Simulation summary

## reaction Ru(dmpd)2* → Ru(CH3C(CH)CHC(CH2)CH3)(dmpd)* + H* on Ru(0001) precovered with 7.5 O per nm², 1.59 nm² cell, dmpd: 2,4-dimethylpentadienyl
harmonic transition-state theory on optB88-vdW//rev-vdW-DF2 results
remark: the same calculation in rev-vdW-DF2 missed its lab check on clean surfaces' barriers; may be too fast, as any rise to the separated fragments isn't counted
log10 k_fwd (s⁻¹) at 200 °C: 10.3
log10 k_fwd (s⁻¹) at 300 °C: 10.9
log10 k_fwd (s⁻¹) at 400 °C: 11.3